[DFT (LDA)] PtCu3 in C2/m, (010) surface, 8.1 Å film: work function = 4.96 eV
[DFT-PBEsol] Au3Cu in Pm-3m, (111) surface, 6.9 Å film: work function = 5.24 eV
[DFT-PBE] Ni, (10-10) film, about 9 Å thick, with Au for the outermost Ni: work function = 5.22 eV
[DFT-PBEsol] HFeSe2 in Pnma, (100) surface, 17.9 Å film (remark: doubtful): work function = 4.98 eV
[DFT-r2SCAN] ordered Hf0.5Zr0.5Si in Pmc2_1, (010) facet, t_film = 5.2 Å: work function = 4.01 eV
[DFT-PBEsol] Pt2Mo-type VNi2 in Immm, (010) facet, t_film = 8.8 Å: work function = 4.62 eV
[DFT-PBE] AgCuIn4 in I422, (100) facet, t_film = 13.5 Å: work function = 3.77 eV
[DFT-PBEsol] VMoN2 in P-3m1, (10-10) facet, t_film = 9.6 Å: work function = 4.43 eV
[PBEsol+D3(BJ)] AuZn in P6_3/mmc, (11-20) facet, t_film = 8.1 Å: work function = 4.40 eV
[DFT-PBEsol] C, substitutional N (NC) in a sheet, 1 out of 32: work function = 3.66 eV
[DFT-PBEsol] TaVN2 in P-6m2, (11-20) facet, t_film = 5.7 Å: work function = 4.22 eV
[DFT-PBEsol] Fe2Co4Ni, film with its surfaces parallel to the (100) planes, ≈10-Å-thick layer, indices in the ordered crystal's lattice basis: work function = 4.59 eV
[r2SCAN+SOC] SnCuO2 in P4mm, atomically thin sheet, 3-layer-thick film: work function = 5.23 eV
[DFT (LDA)] Tl2PbSnTe4 in C2/m, (100) facet, t_film = 14.8 Å: work function = 4.38 eV
[vdW-DF-cx] AlCu in P-6m2, (11-20) surface, 9.7 Å film: work function = 3.96 eV
[DFT-PBE] β-WP2, (010) facet, t_film = 11.2 Å: work function = 4.90 eV
[RPBE] epsilon-CoSi, (001) facet, t_film = 11.0 Å: work function = 4.40 eV; vs experimental value: CoSi (P213): work function = 4.87 eV (polycrystal)
[DFT-PBEsol] TiTaO4 in I-4m2, (100) facet, t_film = 7.9 Å: work function = 3.69 eV
[rev-vdW-DF2] CdI2-type FeBr2 in P-3m1, sheet, 2 layers: work function = 5.42 eV
[DFT-PBE] NbWCr2N2 in P4/nmm, (100) facet, t_film = 7.5 Å (remark: doubtful): work function = 4.28 eV
[DFT (LDA)] SnGe in P63/mmc, (11-20) surface, 9.7 Å film: work function = 4.58 eV
[DFT-PBE] TaGe2, (0001) film, about 11 Å thick, with As for the outermost Ge: work function = 4.28 eV
[DFT-r2SCAN] W2CSi in P-6m2, (11-20) facet, t_film = 8.9 Å: work function = 4.49 eV
[DFT-r2SCAN] bcc K, (111) facet, t_film = 21.2 Å: work function = 2.15 eV; vs experimental value: K (Im-3m): work function = 2.2 eV (approximate value, photoelectric)